millerite (NiS) [R3m], +2% biaxial strain in the (0001) plane, other dimensions held
functional: PBEsol
avg. NN distance r_NN: 2.247 Å
distance from nickel to the closest atom in its first coordination shell: 2.247 Å
maximum first-shell bond length around nickel: 2.527 Å

ordered Ga0.75Al0.25N [P3m1]
functional: PET-OMat-S (machine-learned potential)
cell volume per atom: 11.5 Å3/atom

Mg2CdZn3O6 [Cm], -2.25% uniaxial deformation along [001]
functional: MACE-MPA-0+D3(BJ) (machine-learned potential)
cell volume per atom: 12.6 Å3/atom

GaSc5N6 [P-6m2]
functional: PET-OMat-S+D3(BJ) (machine-learned potential)
incompressibility: 165 GPa

IrCu2Al [R3m], under an applied pressure of 5 GPa
functional: r2SCAN
lattice constant a: 4.089 Å
lattice parameter c: 20.66 Å
ρ: 11.54 g/cm3
avg. NN distance r_NN: 2.447 Å
distance from aluminum to the closest atom in its first coordination shell: 2.430 Å
maximum first-shell bond length around aluminum: 2.908 Å

HfSi3O8 [P-4]
functional: mBJ
calculated E_g: 7.92 eV

Bi3AlO6 [R3]
functional: r2SCAN
calculated minimum vertical band gap: 2.817 eV

ordered W0.5Mo0.5S0.25Se1.75 [P3m1], (0001)-plane biaxial strain: -2.4%, cell clamped out of plane
functional: GFN1-xTB (tight binding)
average electron effective mass: 0.96 mₑ

Tl2NiPbTe4 [I-42m]
functional: PBEsol
cell volume per atom: 28.1 Å3/atom

Sr2FeOsO6 [P4/mmm], 33% unlike-species pairs, P4/mmm ordering
functional: PBE
spin polarization near the Fermi level: -6.05 %

La2YLuO6 [P3m1], -1% biaxial strain in the (0001) plane
functional: PBEsol
strain-induced change in total energy: 2.288 meV atom⁻¹
average in-plane stress (σ_xx + σ_yy)/2 (tensile > 0): -2.490 GPa

CuAlTe2 [P3m1], +0.5% isotropic strain within the (0001) plane
functional: LDA
min. optical phonon freq. at Γ (imag. as negative): 31.74 cm^-1